When a Ga atom (bonded to 4 O; 3.74 Å from the defect) at an O vacancy holding two H (charge 0; as two H on metals; the missing O was bonded to 3 In and 1 Zn; nearest metals Zn at 1.9 Å, In at 2.2 Å, In at 2.2 Å, In at 2.3 Å and Ga at 3.1 Å) in non-crystalline InGaZnO4 formed by cooling at 3 kelvin per picosecond is calculated with r2SCAN meta-GGA (remark: such values missed their lab check; a learned potential made the glass), the C_Q(⁷¹Ga) is 14.4 MHz and the asymmetry parameter of the nuclear quadrupole interaction is 0.54.
When 3-hexyne adsorbed on amorphous HfO2 with 6.7 OH/nm² (A = 1.19 nm² per cell) is calculated with ωB97M-V//r2SCAN+rVV10 (remark: not checked against measurements; one patch of a glass that a learned potential made), the adsorption energy for molecular (undissociated) adsorption, negative if favourable is -1.04 eV.
We ran r2SCAN meta-GGA on interfacial B in the Rh(111)/N-TaN(0001) coincidence interface (N-terminated TaN, WC structure type) (area per solute 1.00 nm², supercell with 16:13 surface cells, rotation angle 13.9°, in-plane strains in TaN of 1.5% and 1.5%) (remark: not checked against measurements; an idealized interface, with no sites tried inside the TaN; the host has moments that may be an artifact; the fracture surfaces are metastable) and found that its surface segregation energy of an interstitial solute from bulk Rh onto the Rh fracture surface (< 0 when bound) is -0.33 eV.
We ran rev-vdW-DF2 on ZnEt2 adsorbed on bare β-Mo2N(001) (non-dissociative adsorption, θ = 0.69 nm⁻²) (remark: the same calculation in r2SCAN+rVV10 missed its lab check; the surface is metastable, as it has a lower form; at best metastable, as a reacted form is lower in r2SCAN+rVV10) and found that its adsorption energy (negative if bound) is -1.98 eV.
When the reaction CH3* + H* → CH4(g) (recombinative desorption) at an atom of a step's edge and a top atom bonded to it (Si-CH3 and C-H) on otherwise hydrogen-covered (000-1) face of 4H-SiC with bilayer steps (A = 2.62 nm² per surface cell) is calculated with ωB97M-V//r2SCAN+rVV10 (remark: not checked against measurements), the reaction energy with products at infinite separation is 2.71 eV, the reaction energy with products still adsorbed is 2.49 eV and the desorption energy E_des (gaseous product) is 0.22 eV.
We ran RPBE//r2SCAN+rVV10 on the reaction SiMe2Cl2 → SiC2H6* + Cl* + Cl* (in which further bonds part too; SiMe2Cl2 = dichlorodimethylsilane) on bare (0001) face of ruthenium (A = 1.01 nm² per cell) (remark: not checked against measurements; other bonds change too) and found that its ΔEr for forming the adsorbed products from the non-interacting reactants, with the surface annealed is -1.15 eV.
When the reaction [C4H9O3P]H* + RuCp2 → [C4H9O3P]Ru(C5H5)* + CpH (RuCp2 = bis(cyclopentadienyl)ruthenium) at a full inhibitor layer of butylphosphonic acid (bound by BuPO3H2 + OH* → PC4H10O3* + H2O; 3.4 per nm²), less one molecule per cell, on amorphous SiO2 with 4.1 OH/nm² (10 Pa gas pressure, 1.45 nm² cell) is calculated with transition-state theory on optB88-vdW//r2SCAN+rVV10 (remark: not checked against measurements; one patch of a glass that a learned potential made; the slab has a lower form; with estimated vibrations), the base-10 logarithm of the per-site net rate in s⁻¹ at 150 °C, assuming no competing reactions is -11.8, the base-10 logarithm of the per-site net rate in s⁻¹ at 250 °C, assuming no competing reactions is -8.6 and the base-10 logarithm of the per-site net rate in s⁻¹ at 350 °C, assuming no competing reactions is -7.1.
When Ag5 cluster on Ag(111) (most stable structure located, not reacted with the substrate) is calculated with RPBE (remark: the same calculation in r2SCAN+rVV10 missed its lab check), the average adatom–adatom binding energy per atom of the cluster, isolated-adatom reference (positive = attractive) is 0.16 eV, the binding energy of one atom to the rest of the adsorbed cluster, relative to an isolated adatom (positive if bound) is 0.28 eV, the ΔE per atom relative to bulk metal is 0.32 eV, the Eb = (E_slab + n E_atom − E_cluster/slab)/n is 1.70 eV and the energy cost of dividing into two surface-bound clusters with 3 and 2 atoms is 0.52 eV.